Simulation summary

crystal; space group; case; measured; theory; remark; average electron effective mass [m_0]
In2AlP3; Cc; -; -; DFT (PBEsol); -; 0.14
ScInGa2O6; Cm; biaxially strained by -1% in the (001) plane; -; DFT (PBE); -; 0.27
SrCaTi2O6; I-42m; -; -; r2SCAN+D3(BJ); doubtful; 0.83
Hf3ZrS5Se3; Pm; under uniaxial strain of +1.5% in the [100] direction; -; DFT (LDA); doubtful: the gap is so narrow that the bands may be inverted; 0.42
Ga2Al2AsP3; Fmm2; under uniaxial strain of +2% in the [010] direction; -; PBEsol+D3(BJ); -; 0.18
Zn2SeTe; P3m1; -; -; GLLB-SC; -; 0.12
Al4P3As; R3m; applied [1-100]–[0001] shear of +4.5%; -; BLYP; -; 0.36
monoclinic Na2CO3; -; under uniaxial strain of +1% in the [001] direction; -; PBE+D3; -; 0.61
SnTeO4; Pnma; -; -; r2SCAN+rVV10; -; 1.02
PtSe2; -; sheet, +1% uniaxial strain in its plane, at right angles to a shortest lattice vector; -; DFT (PBEsol); doubtful; 0.28
InGaZnO4; R3m; under uniaxial strain of -1% in the [11-20] direction; unstrained InGaZnO4 (amorphous): electron mass 0.34 m_e; DFT (PBEsol); -; 0.19
BaSrTiSnO6; P4mm; -; -; revTPSS; doubtful; 0.66